{"formula": "Ti2Ru3Ni", "sg": "R-3m, rhombohedral", "xc": "GGA-PBEsol", "ab-plane ρ × λ [10⁻¹⁶ Ω m²]": 9.227, "ρλ product along [001] [10⁻¹⁶ Ω m²]": 10.26, "ν (Hill average)": 0.347, "longitudinal sound speed in the polycrystalline material [km/s]": 6.216, "polycrystalline transverse sound velocity [km/s]": 3.006, "θD from the mean sound velocity [K]": 415.7}
{"formula": "TiWCu", "sg": "I4mm, tetragonal", "case": "same cell size and shape as TiWAl", "xc": "GGA-PBEsol", "ab-plane ρ × λ [10⁻¹⁶ Ω m²]": 9.333, "ρλ product along [001] [10⁻¹⁶ Ω m²]": 11.72}
{"formula": "CsCl-type RuAl", "case": "uniaxially strained by -1.2% along [001]", "xc": "r²SCAN+SOC", "ab-plane ρ × λ [10⁻¹⁶ Ω m²]": 5.740, "ρλ product along [001] [10⁻¹⁶ Ω m²]": 5.515, "energy difference ΔE with respect to the unstrained lattice [meV/atom]": 1.573, "uniaxial tensile stress (negative in compression) [GPa]": -3.144}
{"formula": "HfCdZn", "sg": "P4/nmm, tetragonal", "xc": "GGA-PBEsol", "ab-plane ρ × λ [10⁻¹⁶ Ω m²]": 12.31, "ρλ product along [001] [10⁻¹⁶ Ω m²]": 24.02, "ν (Hill average)": 0.306, "longitudinal sound speed in the polycrystalline material [km/s]": 3.736, "polycrystalline transverse sound velocity [km/s]": 1.977, "θD from the mean sound velocity [K]": 248.7}
{"formula": "AgY2Sc", "sg": "P4/mmm, tetragonal", "xc": "r2SCAN meta-GGA", "ab-plane ρ × λ [10⁻¹⁶ Ω m²]": 11.41, "ρλ product along [001] [10⁻¹⁶ Ω m²]": 19.08}
{"formula": "CaRh2Zn2B", "sg": "P4/mmm, tetragonal", "xc": "GGA-PBEsol", "ab-plane ρ × λ [10⁻¹⁶ Ω m²]": 15.88, "ρλ product along [001] [10⁻¹⁶ Ω m²]": 15.04, "ν (Hill average)": 0.267, "longitudinal sound speed in the polycrystalline material [km/s]": 5.634, "polycrystalline transverse sound velocity [km/s]": 3.175, "θD from the mean sound velocity [K]": 421.8}
{"formula": "Ag2CuAl", "sg": "P4mm, tetragonal", "xc": "r2SCAN meta-GGA", "ab-plane ρ × λ [10⁻¹⁶ Ω m²]": 9.592, "ρλ product along [001] [10⁻¹⁶ Ω m²]": 11.33}
{"formula": "K", "sg": "Im-3m, cubic", "case": "(001) biaxial strain, ε = -2%", "xc": "GGA-PBEsol", "ab-plane ρ × λ [10⁻¹⁶ Ω m²]": 21.69, "ρλ product along [001] [10⁻¹⁶ Ω m²]": 21.64, "energy difference ΔE with respect to the unstrained lattice [meV/atom]": 0.602, "mean in-plane normal stress in the tension-positive convention [GPa]": -0.047}
{"formula": "Ru2CuAl", "sg": "I4/mmm, tetragonal", "case": "same cell size and shape as Pt2CuAl", "xc": "r2SCAN meta-GGA", "ab-plane ρ × λ [10⁻¹⁶ Ω m²]": 5.354, "ρλ product along [001] [10⁻¹⁶ Ω m²]": 6.425}
{"formula": "TiTaWRu", "sg": "P4mm, tetragonal", "xc": "vdW-DF2", "ab-plane ρ × λ [10⁻¹⁶ Ω m²]": 9.454, "ρλ product along [001] [10⁻¹⁶ Ω m²]": 12.88}
{"formula": "Pt2Si", "sg": "I4/mmm, tetragonal", "xc": "r2SCAN meta-GGA", "ab-plane ρ × λ [10⁻¹⁶ Ω m²]": 17.06, "ρλ product along [001] [10⁻¹⁶ Ω m²]": 6.241}
{"formula": "SrY2P", "sg": "R-3m, rhombohedral", "case": "same cell size and shape as CaY2P", "xc": "r2SCAN meta-GGA", "ab-plane ρ × λ [10⁻¹⁶ Ω m²]": 18.68, "ρλ product along [001] [10⁻¹⁶ Ω m²]": 75.20}